Computed values

| Compound | Space group | Case | Theory | Remark | Result |
|---|---|---|---|---|---|
| ZrTiTa2Si2 | P4mm | - | vdW-DF-cx | doubtful: it includes the strain energy of another functional's geometry | heat of formation -0.62 eV/atom |
| AgF<sub>2</sub>K | P6<sub>3</sub>/mmc | +1.5% (11-20) biaxial strain | PBEsol | - | total energy per atom referenced to zero strain 1.356 meV/atom; average in-plane normal stress (+ tensile, − compressive) 0.901 GPa |
| BGa<sub>3</sub>P<sub>4</sub> | P-4m2 | +2.25% (001) biaxial strain | QSGW | - | calculated E<sub>gap</sub> 1.68 eV |
| AgInLa<sub>4</sub>S<sub>8</sub> | F-43m | - | PBEsol | - | maximum phonon frequency at Γ (simulation cell) 309.7 cm^-1; formation energy referenced to the F-43m phases of La<sub>5</sub>AgS<sub>8</sub> and In<sub>5</sub>AgS<sub>8</sub> 20.69 meV/atom; Poisson's ratio (Hill) 0.360; isotropic aggregate V<sub>P</sub> 4.233 km s⁻¹; shear sound speed (polycrystalline) 1.981 km s⁻¹; Θ<sub>D</sub> (elastic) 219.4 K |
| InMgPdRu | F-43m | - | PET-OMat-S (machine-learned potential) | without LO-TO splitting | maximum zone-center phonon frequency (no LO-TO splitting) 265 cm^-1 |
| BaV2O6 | Pbam | - | LAK | - | calculated direct gap E<sub>g</sub>,dir 2.612 eV |
| AsSb<sub>3</sub>Se<sub>4</sub>Te<sub>2</sub> | R3m | - | r2SCAN+rVV10 | - | average electron effective mass 0.11 m_0 |
| CGe<sub>3</sub>Si<sub>2</sub>Sn<sub>2</sub> | Amm2 | - | PBEsol | - | lowest q = 0 optical phonon frequency ν<sub>opt</sub> (minus sign if imaginary) 41.34 cm^-1 |